Simulation summary

With r2SCAN meta-GGA, we obtain for BaCa5Mg4 [P4/mmm] a states at the Fermi level of 0.87 per eV per atom.
Calculations on Ga4Sc2Zr [Immm, #71] with r2SCAN meta-GGA yield a states at the Fermi level of 0.51 per eV per atom.